Simulation summary

formula; space group; system; functional; remark; result
HfZrO4; Pc, #7; pair made of a N-for-O substitution and a N-for-O substitution, polar orthorhombic phase, Hf and Zr in alternate (001) planes, charge +1, spin 1/2, on the O site with 1 Hf and 2 Zr at a mean 2.11 Å and the O site with 1 Hf and 2 Zr at a mean 2.11 Å, about C1 symmetry, nucleus: Hf with 6 O at 2.05 to 2.23 Å and 2 N at 2.16 to 2.90 Å, 2.16 Å from the atom with the most spin; r2SCAN on HSE06 geometries; the isotropic part lacks core polarization; "isotropic hyperfine coupling constant of ¹⁷⁷Hf -7.93 MHz; axial part (A∥ − A_iso)/2 of the ¹⁷⁷Hf hyperfine tensor 0.61 MHz"
Rh(111) + 5.4 N/nm² (adsorbed on the bare surface); -; reaction 1/2 N2(g) → N(surface), 0.75 nm² supercell; r2SCAN+rVV10; "this method missed its lab check; r2SCAN+rVV10's magnetism here may be an artefact"; "ΔE_r averaged over coverage from 0 to this value -0.45 eV; ΔE_r averaged over the coverage interval starting at 4.0 nm⁻² and ending at this coverage -0.31 eV"